Within r2SCAN, Al-site Ta at the [11̄0] symmetric tilt Σ3 (112) grain boundary in CsCl-type RhAl (solute on the Al site 1.3 Å away from the interface plane, boundary area of 0.87 nm² per solute atom) (remark: not checked against measurements) is found to have an energy of the segregated solute minus that of the solute on a substitutional site in bulk RhAl of -0.46 eV.